DFT results

bcc Mo Σ9 (114)[1-10] symmetric tilt grain boundary, Mg diffusion by GGA-PBEsol (remark: the same calculation in r2SCAN missed its lab check) → migration barrier of the pair of substitutional Mg and a vacancy on Mo sites (along [1-10]) 2.38 eV, migration barrier of the pair of substitutional Mg and a vacancy on Mo sites (along [22-1]) 2.52 eV, migration barrier of the Mg interstitial or interstitialcy (along [22-1]) 2.24 eV